Simulation summary

r²SCAN-L gives Zr8Fe3Pt [C222, No. 21] (remark: doubtful: it includes the strain energy of another functional's geometry) a formation energy of -0.2 eV per atom. TM predicts that Mn2CoIrNi5 [Cm, No. 8] (remark: doubtful: it includes the strain energy of another functional's geometry) has a formation energy of 0.0 eV per atom. MACE-MPA-0 (machine-learned potential) gives Pb2HgO2Cl2 [C2/m, No. 12] a formation energy of -1.1 eV per atom. SOGGA gives BaSc2Ni9 [R-3m, No. 166] (remark: doubtful: it includes the strain energy of another functional's geometry) a formation energy of -0.2 eV per atom.